Calculated properties

a-InGaZnO<sub>4</sub> at a low density of 4.75 g/cm³, O atom (bonded to 2 Ga and 1 Zn; 3.84 Å from the defect) at an O vacancy holding one H (charge +1; as H on metal; the missing O was bonded to 1 In, 1 Ga and 1 Zn; nearest metals Zn at 1.8 Å, Ga at 2.2 Å, In at 2.2 Å, Ga at 3.2 Å and Zn at 3.7 Å) by r²SCAN (remark: such values missed their lab check; a learned potential made the glass) => ¹⁷O quadrupolar coupling constant C_Q 5.21 MHz, electric field gradient asymmetry parameter 0.26